Computed values

With r2SCAN+rVV10, we obtain for the etch step (*Si)2SiCl2 → the surface without it + SiCl2(g) (SiCl2 leaving; once the site has reacted with 1 Cl2) on silicon (100)-(2×1) with a single chlorine on each dimer atom (1.18 nm² cell) (remark: includes the strain of a crowded layer) a ΔZPE of the barrier of -0.07 eV and a zero-point contribution to ΔE_rxn to the separated products of -0.10 eV.

With r2SCAN+rVV10, we obtain for the reaction O-H* + SiH3(NSi2H6) → O-SiH3* + disilazane (first ligand exchange) on α-cristobalite SiO2(101) with 4.9 single silanols per nm² (1.63 nm² cell) a ZPE shift of the forward reaction barrier, from the adsorbed state of 0.00 eV, a zero-point energy correction to the transition-state energy relative to the separated reactants of 0.03 eV, a zero-point energy correction to the adsorption energy before reaction of 0.03 eV and a ZPE(separated products) − ZPE(separated reactants) of -0.01 eV.